Simulation summary

1. Ag$_{2}$SrTe$_{2}$ [C2/c]: DFT-PBEsol computed bandgap 1.05 eV
2. half-Heusler SnIrMn: DFT-HSE06 computed bandgap 0.00 eV
3. PbLi$_{2}$Na$_{2}$Sb$_{2}$, thin (10$\bar{1}$1)-oriented layer, approximately 8 Å thick, indexed in the ordered unit cell, with Ag on the outermost Li sites: DFT-r2SCAN computed bandgap 0.56 eV
4. AuBa$_{2}$P [R3m], (11$\bar{2}$0) surface plane, t$_{film}$ = 11.4 Å: DFT-r2SCAN computed bandgap 0.86 eV
5. Cu$_{3}$Rh [I4/mmm]: PBEsol+DMFT computed bandgap 0.00 eV
6. Bi3Te2Se2 [C2/m], (001) surface, 14.8 Å film: rVV10 computed bandgap 0.00 eV
7. TaNa$_{2}$CsS$_{4}$ [I$\bar{4}$2m]: TM computed bandgap 2.67 eV
8. potassium manganese trichloride (KMnCl$_{3}$) [P4/mbm]: HSE03 (remark: not the ground state) computed bandgap 3.67 eV